Calculated properties

La4PdPtN4 in Cmmm; r²SCAN; average nearest-neighbor distance around Pd (CN = 2): 2.121 angstrom